First-principles data

When unstrained BN (hexagonal, P63/mmc) is measured, the band gap is 6.4 eV (approximate). Within DFT-LDA, w-BN in P6<sub>3</sub>mc (+3.38% shear strain between [1-100] and [11-20]) is found to have a computed band gap of 4.76 eV.
trigonal Hg<sub>5</sub>BeSe<sub>2</sub>Te<sub>4</sub> in P3m1 was studied in HSE06 hybrid DFT, where its computed band gap equals 0.00 eV.